{"formula": "Pm-3m YB6(111) on Fm-3m Cu(111)", "xc": "r²SCAN+rVV10", "work of separation W_sep [J m⁻²]": 2.32, "smallest cross-interface atomic separation [angstrom]": 2.07, "interfacial contact potential [eV]": -0.756}